{"formula": "Hf3Te", "sg": "P1", "case": "phosphorus substitutional on tellurium, 1 of 8 replaced", "xc": "PET-OMat-S (machine-learned potential)", "substitution energy [eV]": -1.7}
{"formula": "WO3", "sg": "P212121", "case": "Ta substituting for W, 1 in 8", "xc": "HSE06", "remark": "doubtful: the cell isn't fully relaxed", "substitution energy [eV]": 0.0}
{"formula": "Zn7Al", "sg": "Fm-3m", "case": "germanium substitutional on aluminum, 1 of 4 replaced", "xc": "LDA", "remark": "doubtful: it includes the strain energy of another functional's geometry", "substitution energy [eV]": 0.6}
{"formula": "TiNb2C2", "sg": "C2/c", "case": "phosphorus substitutional on carbon, 1 of 12 replaced", "xc": "HSE06", "remark": "doubtful: it includes the strain energy of another functional's geometry", "substitution energy [eV]": 1.2}